With rev-vdW-DF2, we obtain for the reaction Ir(EtCp)(chd)* → Ir(EtCp)* + chd* on Ir(111) precovered with 5.6 NH per nm² (1.61 nm² cell, chd: 1,3-cyclohexadiene) (remark: this method missed its lab check on clean surfaces' barriers; the layer rearranges into a lower form than its reference; the surface itself rearranges; counts from the reactant's rearranged layer; the top may be too high, as its layer is in a higher form than the reactant's; the search may have missed a lower arrangement of the layer; DFT didn't follow the whole path) a transition-state energy relative to the adsorbed reactant of 2.29 eV.
Calculations on CF3C(O)O* → CF3CO* + O* on Rh(100) with rev-vdW-DF2 (remark: this method missed its lab check) yield a transition-state energy relative to the adsorbed reactant of 0.74 eV.
With RPBE//rev-vdW-DF2, we obtain for the reaction CH3CH2OH* → CH3CHOH* + H* on Ru(0001) precovered with 1.3 hfac per nm² (1.59 nm² cell, hfac: hexafluoroacetylacetonate) a transition-state energy relative to the adsorbed reactant of 1.04 eV and a transition-state energy relative to the separately adsorbed products of 0.72 eV.
With r2SCAN+rVV10//rev-vdW-DF2, we obtain for the surface reaction HCOOH* → CHOH* + O* over Mo(110) in the presence of 2.3 adsorbed acac groups per nm² (1.75 nm² cell, acac: acetylacetonate) (remark: the same calculation in rev-vdW-DF2 missed its lab check on clean surfaces' barriers; the layer has a lower arrangement that the search missed) a transition-state energy relative to the adsorbed reactant of 0.25 eV and a transition-state energy relative to the separately adsorbed products of 1.93 eV.
With rev-vdW-DF2, we obtain for the reaction CO* → C* + O* on Si/Ti-terminated C54-TiSi2(131) (axes a < b < c) (remark: this method missed its lab check) a transition-state energy relative to the adsorbed reactant of 0.98 eV and a TS energy vs. gas-phase reactant of -0.88 eV.
Calculations on the AlCl2* → AlCl* + Cl* step on a θ-CuAl2(101) slab with mixed Al/Cu termination with rev-vdW-DF2 (remark: this method missed its lab check) yield a transition-state energy relative to the adsorbed reactant of 0.30 eV.